Formula, System, Functional, Remark, Most stable charge state from VBM to CBM of ML MoS2 [e]
oxygen dangling bond (two hafnium neighbors) with added hydrogen close to the interface of amorphous HfO2 on single-layer MoS2, "in the amorphous HfO2, 1.2 Å away from interface 2", r2SCAN+rVV10, one site in one model; shallow levels aren't counted; a lower structure may be missing, 0.00
an O vacancy with added F near the interface of amorphous Al2O3 on monolayer MoS2, 1.5 Å into the amorphous Al2O3 from interface 1, r2SCAN+rVV10, one site in one model; shallow levels aren't counted, 1